At the RPBE//rev-vdW-DF2 level, the elementary step CH3CH2CH3* + * → CH3CH2CH2* + H* on Mo(110) shows an energy of the transition state relative to the gas-phase reactant of 1.30 eV.
According to RPBE//rev-vdW-DF2, the elementary step SiF(CH3)3* + * → Si(CH3)3* + F* on Ru(0001) (remark: a lower path, on which other bonds change too, may exist; only an estimate, as no saddle converged) has an energy of the transition state relative to the gas-phase reactant of 2.04 eV.